KLaO₂ (P6₃/mmc) | DSH | theoretical widest gap near the Fermi level: 6.785 eV | theoretical gap between filled and empty levels: 6.785 eV
Ag₂Br₄LiRb (I222), neutral vacancy on the Ag sublattice, 32-atom cell | HSE06 | theoretical widest gap near the Fermi level: 2.970 eV | theoretical gap between filled and empty levels: 0.000 eV
Hf3SnS8 (P2/m) | r2SCAN+D3(BJ) | theoretical widest gap near the Fermi level: 0.870 eV | theoretical gap between filled and empty levels: 0.870 eV
LiZn2GaO4 (I-42m), Al substituting for Zn, 1 in 8 | r²SCAN | theoretical widest gap near the Fermi level: 2.349 eV | theoretical gap between filled and empty levels: 0.000 eV